Calculated properties

crystal & space group & theory & minimum optical phonon frequency ω_min at the Γ point (imaginary modes negative) [cm-1] \\
\hline
NbScSi4 & F222 & PET-OMat-S (machine-learned potential) & 174.2 \\
AlSc2YN4 & R3m & PBE & 116.7 \\
MgCaLi4Si2 & R3m & PET-OMat-S (machine-learned potential) & 109.4 \\
NiTiGeSi & Pmn21 & MACE-MPA-0 (machine-learned potential) & 82.07 \\